We ran r2SCAN on orthorhombic AgZnSb (Aem2) and found that its real part of the dielectric function at 633 nm is 20 and its imaginary permittivity ε″ at 633 nm is 29.
When orthorhombic Ca$_2$RhPt$_2$ (Immm) is calculated with r2SCAN, the real part of the dielectric function at 633 nm is -0.08 and the imaginary permittivity ε″ at 633 nm is 15.
When tetragonal TiTaN (P4/mmm) is calculated with r2SCAN, the real part of the dielectric function at 633 nm is 5.7 and the imaginary permittivity ε″ at 633 nm is 19.
We ran r2SCAN on tetragonal YCoIrSi$_2$ (I$\bar{4}$m2) and found that its real part of the dielectric function at 633 nm is -2.3 and its imaginary permittivity ε″ at 633 nm is 17.
When monoclinic Mg$_8$RhGe$_2$ (C2/m) is calculated with r2SCAN, the real part of the dielectric function at 633 nm is 3.9 and the imaginary permittivity ε″ at 633 nm is 30.
We ran r2SCAN on skutterudite PrOs$_4$P$_{12}$ and found that its real part of the dielectric function at 633 nm is 19 and its imaginary permittivity ε″ at 633 nm is 13.
We ran r2SCAN on monoclinic Rh$_5$IrIn$_6$ (P2/m) and found that its real part of the dielectric function at 633 nm is 0.55 and its imaginary permittivity ε″ at 633 nm is 15.
When KPb(CO3)2 (C2/c) is calculated with r2SCAN, the real part of the dielectric function at 633 nm is 2.1 and the imaginary permittivity ε″ at 633 nm is 0.25.
When orthorhombic Er$_2$NiSn$_6$ (Cmmm) is calculated with r2SCAN, the real part of the dielectric function at 633 nm is -4.7 and the imaginary permittivity ε″ at 633 nm is 24.
We ran r2SCAN on orthorhombic Y$_2$Ga$_3$Al$_2$ (Cmcm) and found that its real part of the dielectric function at 633 nm is -0.25 and its imaginary permittivity ε″ at 633 nm is 32.
We ran r2SCAN on ZrNiZn2 (Pmmn) and found that its real part of the dielectric function at 633 nm is -2.2 and its imaginary permittivity ε″ at 633 nm is 15.
When rhombohedral YRh$_2$Ga (R$\bar{3}$m) is calculated with r2SCAN, the real part of the dielectric function at 633 nm is -4.8 and the imaginary permittivity ε″ at 633 nm is 25.
When tetragonal Ag$_2$AuSiTe$_4$ (I$\bar{4}$2m) is calculated with r²SCAN+rVV10, the real part of the dielectric function at 633 nm is 8.0 and the imaginary permittivity ε″ at 633 nm is 6.0.
When Ba2BiS3 (Immm) is calculated with r²SCAN+rVV10, the real part of the dielectric function at 633 nm is 8.8 and the imaginary permittivity ε″ at 633 nm is 7.7.
When rhombohedral Ce$_2$YNi$_2$Si$_2$ (R$\bar{3}$m) is calculated with r2SCAN, the real part of the dielectric function at 633 nm is -2.4 and the imaginary permittivity ε″ at 633 nm is 25.
We ran r2SCAN on tetragonal VCuSb (I4/mmm) and found that its real part of the dielectric function at 633 nm is 6.1 and its imaginary permittivity ε″ at 633 nm is 16.